Simulation summary

Cr3SnS8 (R-3m) by r2SCAN → calculated Eg (with SOC) 0.00 eV
Mg3HfZr3 (P63/m) by r2SCAN → calculated Eg (with SOC) 0.00 eV
Ca2PdPt3Sb4 (P-4m2) by HSE06 → calculated Eg (with SOC) 0.00 eV
ScZr2Ir3 (P-3m1) by r2SCAN → calculated Eg (with SOC) 0.00 eV